Computed values

Formula & Space group & System & Theory & Resistivity due to phonon scattering at 300 K, calculated with the r2SCAN functional and any correction for spin-orbit interaction [μΩ·cm] & r2SCAN electron mean free path at 300 K, including any spin-orbit correction [nm] \\
\hline
cobalt nickel silicide (CoNi$_3$Si$_8$) & I4/mmm & spin-orbit: if heavy & phonons alone in r²SCAN, at 300 K & 6.80 & 35.0 \\